Calculated properties

- CH3* adlayer on Si-terminated ZrSi2(021) (cell axes c < a < b), simulation cell of 0.92 nm² in the surface plane: rev-vdW-DF2 Φ at 1.1 adsorbates per nm² 4.58 eV, average Bader charge per adsorbate at a coverage of 1.1 nm⁻² -0.67 e, Φ at 2.2 adsorbates per nm² 4.22 eV, average Bader charge per adsorbate at a coverage of 2.2 nm⁻² -0.68 e, Φ at 3.3 adsorbates per nm² 3.87 eV, average Bader charge per adsorbate at a coverage of 3.3 nm⁻² -0.68 e
- unsupported (001) thin film of brookite-phase TiO2 with 6 cation layers, 9.2 × 5.4 × 5.1 Å cell setting, -2% equibiaxial strain, adsorbate-free: r2SCAN+rVV10 (remark: not checked against measurements) mean interplanar spacing of cation planes 1 and 2 over both film surfaces, indexed from each surface inwards 2.542 Å, mean interplanar spacing of cation planes 2 and 3 over both film surfaces, indexed from each surface inwards 2.662 Å, mean interplanar spacing of cation planes 3 and 4 over both film surfaces, indexed from each surface inwards 2.606 Å
- otherwise hydrogen-covered silicon (110) face, band of the scissor of SiH2 bonded to C and Si (one mode per cell) at the reacting site before the step SiH2CH3* → SiH* + CH4(g) (at two bonded surface atoms (Si-SiH2CH3 and Si-H)), lateral cell size 1.3 nm²: GGA-PBEsol (remark: not checked against measurements; rough, from few k-points) infrared band strength per cell, summed over the two in-plane axes 110 km/mol
- F⁻ + SbFBr⁺ ion-pair channel of gas-phase SbF2Br under electron impact: CCSD(T)//ωB97X-D3(BJ) (remark: not checked against measurements) thermochemical reaction threshold ΔE(0 K) 9.76 eV
- Be/Si co-substituted wurtzite GaN with cation-site fractions of 16.7% Be and 16.7% Si, fully relaxed, single Ga32Be8Si8N48 SQS: r2SCAN+rVV10 effective CN of N 3.7, mean bond length of nitrogen atoms 1.863 Å
- a-In–Ga–Zn–O with cation ratio In:Ga:Zn = 2:1:1, Zn atom (bonded to 4 O; 2.83 Å from the defect) at interstitial H (charge -1; as H on metal; nearest metals Zn at 1.6 Å, In at 2.1 Å, Ga at 2.7 Å, Zn at 2.8 Å and In at 3.2 Å): HSE06 on r2SCAN geometries (remark: such values missed their lab check; a learned potential made the glass; usually not the lowest form at this charge; the sign means little, as η is near 1) QCC C_Q for Zn-67 -10.8 MHz
- borosilicate glass with four B to 15 Si (modelled as Si30B8O72), reaction B-O + H2O → B-OH + H-O of one molecule with one B-O bond, at one 1.37 Å bond picked as typical, with the attacked B bonded to 3 O, and the leaving O to 1 B and 1 Si at an angle of 130° to the bond: transition-state theory on r2SCAN+rVV10 (remark: not checked against measurements; the glass is a bond-switching model; other bonds change too; no tunnelling or back reaction) decadic logarithm of the kinetic prefactor in s⁻¹ with the zero-point vibrational term at 25 °C 14.7, log10 of the first-order rate constant in s⁻¹ at 400 °C for a molecule adjacent to the bond 3.5, log10 of the rate in s⁻¹, normalized per bond, at the equilibrium gas loading for 1 bar and 400 °C -1.2, decadic logarithm of the kinetic prefactor in s⁻¹ with the zero-point vibrational term at 400 °C 13.6, log10 of the first-order rate constant in s⁻¹ at 900 °C for a molecule adjacent to the bond 7.4, log10 of the rate in s⁻¹, normalized per bond, at the equilibrium gas loading for 1 bar and 900 °C 1.4
- gas-phase dissociative ionization e⁻ + SiMe2(OSiH3) → SiMe2 + SiH3O⁺ (rearranged) + 2 e⁻: r2SCAN-D4//ωB97X-D3(BJ) (remark: not checked against measurements) thermochemical reaction threshold ΔE(0 K) 11.06 eV
- gas-phase dissociative electron attachment e⁻ + Si2Me6 → SiMe2(SiMe3)⁻ + CH3: PBE0-D3(BJ)//ωB97X-D3(BJ) (remark: not checked against measurements) thermochemical reaction threshold ΔE(0 K) 2.62 eV
- Si–Ge oxidation reaction between HO2⁻ and the SiH3–GeH3 molecular cluster model of SiGe in aqueous solution, 3 additional explicit water molecules, 1 M etchant, stepwise oxidation: ωB97M-V/C-PCM//B3LYP-D4 (remark: this method missed its lab check) ΔG_RC relative to isolated reactants (T = 25 °C) 25.5 kJ mol⁻¹, activation free energy from the separated reactants to the first transition state (Si–O bond formation) at 25 °C 30.2 kJ mol⁻¹, ΔG(INT) vs. separated reactants (adduct, 25 °C) 2.1 kJ mol⁻¹, relative free energy ΔG of transition state 2 (Ge–O formation with rupture of Si–Ge and O–O) at 25 °C with the separated reactants taken as zero 40.4 kJ mol⁻¹, G_rel of the product complex (25 °C, reference: infinitely separated reactants) -422.9 kJ mol⁻¹
- gas-phase reaction TeI2 + H2O → TeI(OH) + HI: CCSD(T)//PBE0-D3(BJ) (remark: not checked against measurements) ΔH_rxn at 298 K 96.5 kJ mol⁻¹
- elementary step Ir(CH2CHCH2)2* + * → Ir(CH2CHCH2)* + CH2CHCH2* on Ir(211): optB88-vdW//rev-vdW-DF2 (remark: the same calculation in rev-vdW-DF2 missed its lab check) forward activation barrier from the adsorbed reactant 0.31 eV
- InGaZnO4 in the amorphous state, O atom (bonded to 1 In and 2 Zn; 3.10 Å from the defect) at interstitial H (charge +1; as a hydroxyl; nearest metals Zn at 2.4 Å, Zn at 2.5 Å, Zn at 2.5 Å, In at 2.7 Å and Ga at 2.9 Å): r2SCAN meta-GGA (remark: such values missed their lab check; a learned potential made the glass) oxygen-17 quadrupolar coupling C_Q 5.00 MHz, electric field gradient asymmetry parameter 0.60
- cubic indium monoantimonide [F-43m], (112) antiphase boundary, translation state displaced in-plane from the ideal structure, arithmetic mean of two crystallographically distinct boundaries: r2SCAN meta-GGA dilatation normal to the fault plane 0.055 Å
- dissociation of adsorbed CH3CC into CH2CC* and H* on Si-terminated CoSi2(111): rev-vdW-DF2 (remark: this method missed its lab check) forward activation barrier from the adsorbed reactant 1.53 eV
- Mo(110), with half a layer of O in threefold hollows (2×1), C atom (in C6H15O3Si; bonded to 2 H, O and C; one of 3 alike) of reacted Si(OEt)4 (split into C6H15O3Si (on Mo and O) and C2H5O (on Mo)), coverage 0.89 per nm²: r2SCAN on r2SCAN+rVV10 geometries (remark: other products may be lower) Bader charge on C in the ground state 0.50 e, difference between the highest and lowest initial-state C 1s shifts of like atoms 0.39 eV
- free-standing (010) slab of polar orthorhombic (Pca21) ZrO2 with 2 cation layers, polar c axis, coverage of 2 H2O per 27 Å² on each face: r2SCAN+rVV10 (remark: not checked against measurements) cation layer 1 effective coordination number (layers numbered from the surface, mean of top and bottom) 6.7
- tellurium-doped germanium (Fd-3m) with a substitutional dopant concentration of 6.8×10²⁰ cm⁻³ (1.56 at.%), neutral dopants in a periodic supercell, undoped r2SCAN lattice parameters, without SOC, CBM taken at L: TASK on r2SCAN geometries (remark: not checked against measurements) no. of mobile electrons per dopant atom 2
- α-cristobalite SiO2(101) surface with 4.9 single silanols/nm², etch step (*NH)(*O)2SiF + HF(g) + HF(g) → (*NH)(*O)SiF2 + *OH + HF(g) (HF breaking the Si-O back bond, with a second HF as the proton's relay; NH in place of one of the site's O neighbours), periodic slab with a lateral area of 1.63 nm²: transition-state theory on RPBE//r2SCAN+rVV10 (remark: r2SCAN+rVV10 missed its lab check on barriers; a higher saddle may lie on the way) log₁₀ of the surface reaction rate constant k (s⁻¹) from the adsorbed state at 25 °C -16.6, log₁₀ of the surface reaction rate constant k (s⁻¹) from the adsorbed state at 250 °C -4.5, log₁₀ of the surface reaction rate constant k (s⁻¹) from the adsorbed state at 600 °C 1.8
- wurtzite CoO(0001) with 5.7 bridging OH per nm² (a model of cobalt's native oxide), inhibitor layer of butanethiol (bound by BuSH + OH* → C4H9S* + H2O), 1.40 nm² cell, 0.7 molecules per nm²: r2SCAN+rVV10 energy of the highest occupied electronic state of the slab with respect to the vacuum level -4.11 eV, lowest unoccupied level of the slab relative to vacuum -3.16 eV
- polar orthorhombic (Pca21) ZrO2 with Y on 6.25% of the cation sites and compensating vacancies on 1.56% of the O sites, with the dopants filling adjacent cation planes in turn, normal to the polar phase's c axis, stress-free, Zr30Y2O63 cell: HSE06 hybrid DFT (remark: not checked against measurements) cell parameter a 5.261 Å, lattice constant b 5.079 Å, c lattice parameter 5.114 Å
- H-covered 4H-SiC(0001), loss peak (mostly the Si-H stretch of SiH bonded to three C) in the infrared difference spectrum (after less before, reacting groups only, field normal to the surface, 20 cm-1 line width) of the step SiH3(g) + H* → SiH4(g) (at a surface Si atom), 1.0 nm² cell: r2SCAN+rVV10 (remark: not checked against measurements; the product may have lower forms) loss of infrared intensity per cell, expressed as that of a single line of equal height 17 km/mol
- beta-trisilicon tetranitride [P63/m], Pt_{Si} defect, charge 0, atom: N with 3 Si at 1.78 to 1.81 Å and 1 Pt at 2.45 Å, 2.5 Å from the defect: r2SCAN meta-GGA ground-state Bader charge of N -2.16 e, defect-induced change in the Bader charge on nitrogen 0.15 e
- monoclinic HfO2(-111) hydroxylated to 2.3 bridged and 2.3 terminal OH groups/nm², C atom (bonded to H, 2 C and Hf; one of 8 alike) of intact adsorbed Hf(MeCp)2Me(OMe), adsorbed at an areal density of 0.76/nm²: r2SCAN ΔSCF on r2SCAN+rVV10 geometries (remark: not checked against measurements) core-level C 1s binding-energy shift (relative to C bonded to H, 2 C and Hf in gaseous Hf(MeCp)2Me(OMe), 1.41, 1.42 and 2.53 Å from its heavy neighbours) -0.25 eV, initial-state part of the C 1s shift (relative to C bonded to H, 2 C and Hf in gaseous Hf(MeCp)2Me(OMe), 1.41, 1.42 and 2.53 Å from its heavy neighbours) 0.57 eV, final-state (screening) part of the C 1s shift (relative to C bonded to H, 2 C and Hf in gaseous Hf(MeCp)2Me(OMe), 1.41, 1.42 and 2.53 Å from its heavy neighbours) -0.82 eV